Simulation summary

Cl/Si(100)-(2×1) (two Cl per dimer, one on each atom), one impact of a neutral 25 eV F atom, incident along the normal, aimed at a point 0.1 Å from the highest Si atom, on a line that passes 0.75 Å from Cl 1.9 Å above the top and 0.10 Å from Si at the top, slab at 0 K, depths below the host's highest atom, negative above it
functional: r2SCAN molecular dynamics
remark: one trajectory, not a mean
distance from the projectile to its nearest atom (at 22.5 fs): 1.80 Å
distance from the projectile to its nearest atom (at 27.7 fs): 1.94 Å
distance from the projectile to its nearest atom (at 59.8 fs): 2.01 Å
distance from the projectile to its nearest atom (at 138.5 fs): 1.80 Å
distance from the projectile to its nearest atom (at 276.7 fs): 1.73 Å
distance from the projectile to its nearest atom (at 363.2 fs): 1.75 Å